First-principles data

DFT (PBE) gives V2TaNbO8 [C2/m] (+1.5% uniaxial strain along [100]) a lattice parameter a of 9.584 angstrom, a unit-cell edge length b of 6.028 angstrom, a c of 4.677 angstrom, a mass per unit volume of 6.192 g/cm³, a mean nearest-neighbour distance of 2.003 angstrom and a shortest Nb–neighbor distance in the first coordination shell of 2.005 angstrom.
DFT (PBEsol) gives BaPd<sub>2</sub>PAs [P4mm] a lattice parameter a of 4.273 angstrom, a c of 5.691 angstrom, a mass per unit volume of 7.288 g/cm³ and a mean nearest-neighbour distance of 2.623 angstrom.
DFT (PBEsol) gives the barium strontium titanium oxide Ba<sub>2</sub>SrTi<sub>3</sub>O<sub>9</sub> [Amm2] ((001) biaxial strain, ε = -0.5%) a lattice parameter a of 3.915 angstrom, a unit-cell edge length b of 5.579 angstrom, a c of 16.89 angstrom, a mass per unit volume of 5.849 g/cm³, a mean nearest-neighbour distance of 2.067 angstrom and a shortest O–neighbor distance in the first coordination shell of 1.873 angstrom.
DFT (PBE) gives GaAlNP [R3m] (under an applied pressure of 4 GPa) a lattice parameter a of 3.499 angstrom, a c of 17.39 angstrom, a mass per unit volume of 3.828 g/cm³, a mean nearest-neighbour distance of 2.029 angstrom, a shortest Ga–neighbor distance in the first coordination shell of 2.102 angstrom and a longest Ga–X distance (X = first-shell neighbor) of 2.326 angstrom.
rev-vdW-DF2 predicts that VWS2Se2 [#156] (+2.4% biaxial strain in the (0001) plane) has a lattice parameter a of 3.315 angstrom, a c of 12.33 angstrom, a mass per unit volume of 6.462 g/cm³, a mean nearest-neighbour distance of 2.447 angstrom, a shortest W–neighbor distance in the first coordination shell of 2.437 angstrom and a longest W–X distance (X = first-shell neighbor) of 2.557 angstrom.
rev-vdW-DF2 gives Ge<sub>2</sub>As<sub>2</sub>Te<sub>5</sub> [P-3m1] ((0001) biaxial strain, ε = -1%) a lattice parameter a of 4.112 angstrom, a c of 16.84 angstrom, a mass per unit volume of 6.285 g/cm³, a mean nearest-neighbour distance of 2.904 angstrom, a shortest As–neighbor distance in the first coordination shell of 2.849 angstrom and a longest As–X distance (X = first-shell neighbor) of 3.023 angstrom. As measured, unstrained Ge2As2Te5 (trigonal, P-3m1) has a = 4.084, c = 17.01 Å and a density of 6.3 g/cm³ (X-ray density).
PBE+D3(BJ) predicts that 2H-SnS<sub>2</sub> ((0001) biaxial strain, ε = +0.8%) has a lattice parameter a of 3.697 angstrom, a c of 5.757 angstrom, a mass per unit volume of 4.456 g/cm³, a mean nearest-neighbour distance of 2.590 angstrom, a shortest S–neighbor distance in the first coordination shell of 2.590 angstrom and a longest S–X distance (X = first-shell neighbor) of 2.590 angstrom. Experiment gives unstrained SnS2 (berndtite C6, P-3m1) a = 3.639, c = 5.868 Å. Experiment gives unstrained SnS2 (hexagonal, P-3m1) a density of 4.5 g/cm³.
DFT (PBEsol) gives Ba<sub>3</sub>GeSe<sub>4</sub> [Pm-3m] a lattice parameter a of 6.388 angstrom, a mass per unit volume of 5.099 g/cm³ and a mean nearest-neighbour distance of 3.194 angstrom.
DFT (PBEsol) gives the vanadium aluminum oxide VAlO<sub>3</sub> [R32] (+2% strain applied along the [11-20] axis) a lattice parameter a of 4.917 angstrom, a c of 13.12 angstrom, a mass per unit volume of 4.506 g/cm³, a mean nearest-neighbour distance of 1.915 angstrom, a shortest V–neighbor distance in the first coordination shell of 1.953 angstrom and a longest V–X distance (X = first-shell neighbor) of 2.074 angstrom.
DFT-LDA predicts that CdHgTe2 [P4/mmm] (+1.5% uniaxial strain along [001]) has a lattice parameter a of 4.196 angstrom, a c of 6.040 angstrom, a mass per unit volume of 8.873 g/cm³, a mean nearest-neighbour distance of 2.967 angstrom, a shortest Cd–neighbor distance in the first coordination shell of 2.967 angstrom and a longest Cd–X distance (X = first-shell neighbor) of 3.020 angstrom.
DFT (PBEsol) predicts that the Fe-Ag compound Fe<sub>3</sub>Ag [Pm-3m] has a lattice parameter a of 3.694 angstrom, a mass per unit volume of 9.071 g/cm³ and a mean nearest-neighbour distance of 2.612 angstrom.
DFT (PBEsol) gives the tantalum niobium phosphide TaNbP<sub>2</sub> [Cm] ((010) biaxial strain, ε = +0.8%) a lattice parameter a of 11.87 angstrom, a unit-cell edge length b of 3.289 angstrom, a c of 10.04 angstrom, a mass per unit volume of 8.896 g/cm³, a mean nearest-neighbour distance of 2.523 angstrom and a shortest Ta–neighbor distance in the first coordination shell of 2.519 angstrom.
DFT (PBE) predicts that Mg3Al2N4 [C2/c] (+3% biaxial strain in the (100) plane) has a lattice parameter a of 9.678 angstrom, a unit-cell edge length b of 7.479 angstrom, a c of 5.646 angstrom, a mass per unit volume of 2.973 g/cm³, a mean nearest-neighbour distance of 2.021 angstrom and a shortest Al–neighbor distance in the first coordination shell of 1.901 angstrom. In the lab, unstrained Mg3Al2N4 (hexagonal) shows a density of 3.05 g/cm³.
DFT (PBEsol) gives α-W<sub>2</sub>C [P-3m1] ((0001) biaxial strain, ε = -1.6%) a lattice parameter a of 2.983 angstrom, a c of 4.721 angstrom, a mass per unit volume of 17.33 g/cm³, a mean nearest-neighbour distance of 2.107 angstrom, a shortest W–neighbor distance in the first coordination shell of 2.107 angstrom and a longest W–X distance (X = first-shell neighbor) of 2.107 angstrom. Experiment gives unstrained W2C (Mo2C type, P-3m1) a density of 17.2 g/cm³ (pycnometer). Experiment gives unstrained W2C (anti-CdI2 type, P-3m1) a = 3, c = 4.73 Å.
DFT (r2SCAN) gives In2ScAlN4 [Cm] (+1% uniaxial strain along [100]) a lattice parameter a of 12.59 angstrom, a unit-cell edge length b of 3.404 angstrom, a c of 5.922 angstrom, a mass per unit volume of 5.310 g/cm³, a mean nearest-neighbour distance of 2.014 angstrom and a shortest Sc–neighbor distance in the first coordination shell of 2.054 angstrom.
DFT (r2SCAN) gives the Ta-Nb-W compound TaNbW<sub>2</sub> [Pmmm] a lattice parameter a of 3.223 angstrom, a unit-cell edge length b of 4.550 angstrom, a c of 4.586 angstrom, a mass per unit volume of 15.84 g/cm³ and a mean nearest-neighbour distance of 2.788 angstrom.
DFT (PBEsol) gives the Na-Mg-La-Bi compound NaMg<sub>4</sub>LaBi<sub>4</sub> [P2/m] a lattice parameter a of 7.651 angstrom, a unit-cell edge length b of 4.767 angstrom, a c of 8.244 angstrom, a mass per unit volume of 6.047 g/cm³, a mean nearest-neighbour distance of 2.991 angstrom and a β (conventional cell) of 90.23 °.
DFT (r2SCAN) predicts that Sn4S5Se3 [R3m] (-1.5% uniaxial strain along [1-100]) has a lattice parameter a of 7.418 angstrom, a c of 18.57 angstrom, a mass per unit volume of 4.862 g/cm³, a mean nearest-neighbour distance of 2.603 angstrom, a shortest Sn–neighbor distance in the first coordination shell of 2.563 angstrom and a longest Sn–X distance (X = first-shell neighbor) of 2.711 angstrom.
DFT (PBE) gives InAlAsSb [P3m1] a lattice parameter a of 4.351 angstrom, a c of 7.239 angstrom, a mass per unit volume of 4.735 g/cm³ and a mean nearest-neighbour distance of 2.646 angstrom.
DFT (PBE) predicts that B<sub>2</sub>NP [R3m] ((0001) biaxial strain, ε = +0.75%) has a lattice parameter a of 2.936 angstrom, a c of 14.44 angstrom, a mass per unit volume of 3.077 g/cm³, a mean nearest-neighbour distance of 1.699 angstrom, a shortest P–neighbor distance in the first coordination shell of 1.863 angstrom and a longest P–X distance (X = first-shell neighbor) of 1.962 angstrom.
DFT (PBE) predicts that a nanosheet of cobalt niobium sulfide CoNbS<sub>4</sub> has a lattice parameter a of 3.365 angstrom, a unit-cell edge length b of 5.382 angstrom, a mean nearest-neighbour distance of 2.330 angstrom, a geometric thickness (center to center of the outermost atoms) of 3.063 angstrom, a shortest S–neighbor distance in the first coordination shell of 2.304 angstrom and a longest S–X distance (X = first-shell neighbor) of 2.462 angstrom.
PBE+U predicts that Li7Cr5O12 [C2/m] has a lattice parameter a of 5.114 angstrom, a unit-cell edge length b of 8.770 angstrom, a c of 9.768 angstrom and a β (conventional cell) of 99.50 °.
DFT (PBE) gives the zirconium tin selenide ZrSnSe<sub>4</sub> [P-4m2] (under an applied pressure of 3 GPa) a lattice parameter a of 4.587 angstrom, a c of 7.011 angstrom, a mass per unit volume of 5.919 g/cm³, a mean nearest-neighbour distance of 2.663 angstrom, a shortest Sn–neighbor distance in the first coordination shell of 2.707 angstrom and a longest Sn–X distance (X = first-shell neighbor) of 2.707 angstrom.
rVV10 predicts that Sn<sub>3</sub>GeO<sub>4</sub> [Cm] has a lattice parameter a of 5.163 angstrom, a unit-cell edge length b of 4.659 angstrom, a c of 11.89 angstrom, a mass per unit volume of 5.726 g/cm³, a mean nearest-neighbour distance of 2.101 angstrom and a β (conventional cell) of 91.57 °.